Calculated properties

At the PBE level, Au2S3 [Fdd2] shows a lattice constant a of 11.76 Å, a lattice constant b of 14.48 Å, a lattice constant c of 5.123 Å, a density of 7.464 g/cm³, a mean distance to the nearest neighbour of 2.384 Å and a shortest distance between two atoms of 2.378 Å. When Au2S3 (amorphous) is measured, the density is 8.75 g/cm³. At the r2SCAN level, a Mg(In) center (site 2 of 3) in InAlPAs [No. 6] (1 in 6) shows a lattice constant a of 7.086 Å, a lattice constant b of 4.027 Å, a lattice constant c of 10.08 Å, a mean distance from the doped site to its 4 nearest neighbours of 2.521 Å and a change in volume per atom of -0.786 %. According to r2SCAN, MgCd2Zn3O6 [No. 157] has a lattice constant a of 5.816 Å, a lattice constant c of 5.395 Å, a density of 5.687 g/cm³, a mean distance to the nearest neighbour of 1.992 Å and a shortest distance between two atoms of 1.924 Å. According to PBE, FeNi3ZnAl3 [P4mm] has a lattice constant a of 2.923 Å, a lattice constant c of 11.24 Å, a density of 6.538 g/cm³, a mean distance to the nearest neighbour of 2.483 Å and a shortest distance between two atoms of 2.467 Å. At the r2SCAN level, Au2Ge [No. 141] (remark: doubtful: the k-mesh, or the interpolation on it, may be too coarse) shows a lattice constant a of 5.575 Å, a lattice constant c of 7.585 Å and a mean distance to the nearest neighbour of 2.879 Å. According to PBE+D3(BJ), In3Se2S [Cm] has a lattice constant a of 16.63 Å, a lattice constant b of 3.986 Å, a lattice constant c of 12.39 Å, a density of 5.225 g/cm³, a mean distance to the nearest neighbour of 2.599 Å and a β of the conventional cell of 124.2 °. At the PBE level, Mo6GaSb [No. 200] shows a lattice constant a of 5.039 Å. At the r2SCAN level, Te substituting for S in Cd3SeS2 [Imm2] (1 in 10) shows a lattice constant a of 4.247 Å, a lattice constant b of 12.75 Å, a lattice constant c of 6.000 Å, a mean distance from the doped site to its 4 nearest neighbours of 2.790 Å and a change in volume per atom of 2.220 %. According to PBEsol, WMnCo2P2 [No. 31] has a lattice constant a of 3.542 Å, a lattice constant b of 5.792 Å, a lattice constant c of 6.660 Å, a density of 10.18 g/cm³, a mean distance to the nearest neighbour of 2.259 Å and a mean distance from W to its 13 nearest neighbours of 2.652 Å. At the r2SCAN level, In2Ga3N5 [Cm] shows a lattice constant a of 5.753 Å, a lattice constant b of 3.322 Å and a lattice constant c of 13.82 Å. At the PBEsol level, a Sb(Ge) center (site 1 of 7) in SnGe7C4 [No. 8] (1 in 21) shows a lattice constant a of 13.39 Å, a lattice constant b of 3.559 Å, a lattice constant c of 8.601 Å, a mean distance from the doped site to its 2 nearest neighbours of 2.485 Å and a change in volume per atom of 2.779 %. At the PBEsol level, MgGdGa [No. 189] shows a lattice constant a of 7.249 Å and a lattice constant c of 4.419 Å. At the PBEsol level, ZrMoN2 [No. 187] shows a lattice constant a of 2.937 Å, a lattice constant c of 5.821 Å, a density of 8.217 g/cm³, a mean distance to the nearest neighbour of 2.190 Å and a shortest distance between two atoms of 2.143 Å. At the PBEsol level, a Ga(Si) center in β-silicon nitride (1 in 12) shows a lattice constant a of 7.681 Å, a lattice constant c of 2.930 Å, a mean distance from the doped site to its 4 nearest neighbours of 1.871 Å and a change in volume per atom of 2.193 %. According to PBE, a B(C) center in silicon carbide (SiC) [No. 44] (under +2.25% of biaxial strain in the (110) plane, 1 in 16) has a lattice constant a of 3.095 Å, a lattice constant b of 3.166 Å, a lattice constant c of 4.478 Å, a mean distance from the doped site to its 4 nearest neighbours of 1.968 Å and a change in volume per atom of 0.493 %. According to PBEsol, a P(Ge) center in Si3CGe2 [No. 44] (10% P) has a lattice constant a of 3.633 Å, a lattice constant b of 10.88 Å, a lattice constant c of 5.095 Å, a mean distance from the doped site to its 4 nearest neighbours of 2.325 Å and a change in volume per atom of -0.920 %. According to PBE, In2AsSb [No. 156] has a lattice constant a of 4.526 Å, a lattice constant c of 7.448 Å, a density of 5.357 g/cm³, a mean distance to the nearest neighbour of 2.734 Å and a shortest distance between two atoms of 2.688 Å. According to PBEsol, a W(Hf) center in HfTa2NbN4 [No. 187] (1 in 4) has a lattice constant a of 2.969 Å, a lattice constant c of 11.05 Å, a mean distance from the doped site to its 6 nearest neighbours of 2.197 Å and a change in volume per atom of -0.817 %. At the PBEsol level, an Au(Cu) center in AlCu [No. 194] (1 in 18) shows a lattice constant a of 2.761 Å, a lattice constant c of 8.130 Å, a mean distance from the doped site to its 12 nearest neighbours of 2.724 Å and a change in volume per atom of 1.308 %. At the PBE+D3(BJ) level, a P(S) center in MoSSe [No. 187] (25% P) shows a lattice constant a of 3.217 Å, a lattice constant c of 12.16 Å, a mean distance from the doped site to its 3 nearest neighbours of 2.435 Å and a change in volume per atom of -1.324 %. At the PBEsol level, a Ge(Al) center (site 1 of 5) in Al5As4Sb [No. 160] (1 in 20) shows a lattice constant a of 4.095 Å, a lattice constant c of 50.10 Å, a mean distance from the doped site to its 4 nearest neighbours of 2.586 Å and a change in volume per atom of 0.448 %. According to PBEsol, a Pb(Al) center (site 2 of 2) in InAl2P3 [No. 156] (1 in 8) has a lattice constant a of 4.011 Å, a lattice constant c of 9.782 Å, a mean distance from the doped site to its 4 nearest neighbours of 2.673 Å and a change in volume per atom of 3.131 %. According to r2SCAN, an In(Al) center (next to 9 Al and 5 Ru) in Ru2Al3 [No. 139] (1 in 27) has a lattice constant a of 3.083 Å, a lattice constant c of 14.40 Å, a mean distance from the doped site to its 14 nearest neighbours of 2.826 Å and a change in volume per atom of 1.194 %. At the PBEsol level, a Se(I) center in NaCl-type sodium iodide (1 in 16) shows a lattice constant a of 6.364 Å, a mean distance from the doped site to its 6 nearest neighbours of 3.054 Å and a change in volume per atom of -1.288 %.